GeLaSeY (R3m), (11-20)-oriented surface, film thickness 6.3 Å by r2SCAN+SOC -> work function 3.3 eV
Ag2CuSnTe4 (I-42m), (100)-oriented surface, film thickness 6.1 Å by BEEF-vdW -> work function 5.2 eV